Calculations on Al6In2Te2Se3S3 (P3m1) with LDA yield an energy of mixing from In8Te2Se3S3 and Al8Te2Se3S3 in the P3m1 structure of 19.62 meV/atom.

With LDA, we obtain for AlIn7Te2Se3S3 (P3m1) an energy of mixing from In8Te2Se3S3 and Al8Te2Se3S3 in the P3m1 structure of 7.586 meV/atom.